Computed values

Q: What does rev-vdW-DF2 give for the band of the rock of CH3 bonded to N (the highest in wavenumber of 3 such; one mode per cell) at the reacting site before the step NMe2* → MeN=CH2* + H* (earlier: NMe2 is adsorbed alone) on clean Ru(0001) (1.0 nm² cell) (remark: not checked against measurements)?
A: The infrared intensity (per cell, field normal to the surface) is 3.5 km/mol.

Task: estimate the r2SCAN+rVV10 result for the band of the N-H stretch of hydrogen-bonded NH bonded to two Si (2 modes per cell) on amorphous Si3N4 with 4.3 F and 4.3 NH per nm² (1.2 nm² cell) (remark: not checked against measurements; one small patch, and a learned potential made the glass).
Answer: infrared intensity (per cell, field normal to the surface) 26 km/mol

Task: estimate the PBEsol result for the band of the rock of CH2 bonded to two C (the higher in wavenumber of 2 such; one mode per cell) at the reacting site after the step Ru(chd)(CO)3 → Ru(chd)(CO)2* + CO (chd = 1,3-cyclohexadiene) on hydroxylated α-Al2O3(0001) (15.3 bridging OH/nm²) (1.4 nm² cell) (remark: not checked against measurements; the product may have lower forms).
Answer: infrared intensity (per cell, field normal to the surface) 0.2 km/mol

Q: What does r2SCAN+rVV10 give for the band of the torsion of OH bonded to Si (one mode per cell) at the reacting site after the step Hf-O-H* + SiMe3(NMe2) → Hf-O-SiMe3* + HNMe2 (earlier: HfCl4 binds at O-H and loses Cl as HCl, then H2O replaces the grafted group's Cl with OH, releasing HCl (three times)) on hydroxylated (101) face of α-cristobalite SiO2 with 4.9 OH nm⁻² present as single silanols (1.6 nm² cell) (remark: not checked against measurements; the product may have lower forms)?
A: The infrared intensity (per cell, field normal to the surface) is 9.0 km/mol.